Calculated properties

According to DD-PBE0 on HSE06 geometries, an Ir_i center in baddeleyite-type HfO2 (charge +2, spin 1/2, about Ci symmetry, nucleus: Hf with 7 O at 2.04 to 2.23 Å, 7.03 Å from the atom with the most spin, mean of 2 alike) has a local spin population from Voronoi analysis of 0.000 electrons.
At the HSE06 level, a Pt_i center in 4H-SiC (4H polytype, charge -1, spin 1/2, about C1 symmetry, nucleus: Pt with 3 C at 2.01 to 2.30 Å and 5 Si at 2.13 to 2.60 Å, part of the defect, 2.13 Å from the atom with the most spin) shows a local spin population from Voronoi analysis of 0.001 electrons, a p-orbital spin population in the atom's PAW sphere of 0.002 electrons and a d-projected spin magnetization within the atom's PAW sphere of -0.002 electrons.